With PET-OMat-S (machine-learned potential), we obtain for ScZnIn2 (001) [#63] (5.0 Å slab) a γ_surf of 0.64 J m-2. With PET-OMAD-S (machine-learned potential), we obtain for the (11-20) surface of TiRhGe [P63/mmc] (8.6 Å film) a γ_surf of 1.82 J m-2. Calculations on the (100) surface of Mg6AgAl [I4/mmm] (6.7 Å film) with hybrid DFT (HSE06) (remark: doubtful: it includes the strain energy of another functional's geometry) yield a γ_surf of 0.79 J m-2. Calculations on Nb2Mo2CN3 (110) [#10] (12.7 Å slab) with hybrid DFT (HSE06) (remark: doubtful: it includes the strain energy of another functional's geometry) yield a γ_surf of 2.58 J m-2.